First-principles data

At the DFT-PBE level, a sheet of TiS3 shows an ionization energy of 5.4 eV.
At the HSE06@PBE level, the (10-10) surface of w-BN [P63mc] (11.1 Å film) shows an ionization energy of 7.3 eV.
At the DFT-PBEsol level, the (010) surface of AlH3 [Pnnm] (11.0 Å film) shows an ionization energy of 6.2 eV.
According to PBEsol+D3(BJ), a chalcopyrite MgSnAs2(110) slab [I-42d, tetragonal] (6.5 Å thick film) has an ionization energy of 5.1 eV.
According to DFT-PBE, the (110) surface of zinc-blende AlAs [F-43m] (12.2 Å film) has an ionization energy of 5.3 eV. Measurements on AlAs (F-43m) find an ionisation energy of 6 eV.
According to DFT-PBE, a tetragonal hafnium oxide(100) slab (5.3 Å thick film) has an ionization energy of 4.4 eV.
At the DFT-PBEsol level, a monoclinic NbVO5(010) slab [Cm, monoclinic] (3.7 Å thick film) shows an ionization energy of 6.9 eV.
According to DFT-r2SCAN, a monoclinic SnGeSi(100) slab [C2/m, monoclinic] (film thickness: 12.4 Å, termination: H) has an ionization energy of 4.5 eV.
At the HSE06@PBE level, a wurtzite indium phosphide(10-10) slab [P6_3mc, hexagonal] (7.1 Å thick film) shows an ionization energy of 5.5 eV. Experiment gives InP (F-43m) an ionisation energy of 5.7 eV (photoemission threshold).
According to revPBE+D3(BJ), an orthorhombic Hg2ZnTe3(100) slab [Imm2, orthorhombic] (9.1 Å thick film) has an ionization energy of 5.0 eV.
According to HSE06@PBE, a monoclinic Mg2Zn4S3Te3(010) slab [Cm, monoclinic] (12.4 Å thick film) has an ionization energy of 6.0 eV.
According to DFT (LDA), the (11-20) surface of InGaAlAs3 [P3m1] (8.2 Å film) has an ionization energy of 5.2 eV.